amorphous SiO2 with 4.1 OH per nm², reaction O-H* + Ta(NMe2)5 → O-Ta(NMe2)4* + HNMe2 (Ta(NMe2)5 = pentakis(dimethylamido)tantalum) at a full inhibitor layer of (dimethylamino)trimethylsilane (bound by SiMe3(NMe2) + H* → SiC3H9* + C2H7N; 2.8 per nm²), 1.45 nm² cell by r2SCAN+rVV10 (remark: not checked against measurements; one patch of a glass that a learned potential made; the slab has a lower form) → reaction energy from the separated reactants to the adsorbed products 2.39 eV, reaction energy to the fully separated products, referenced to the separated reactants 1.51 eV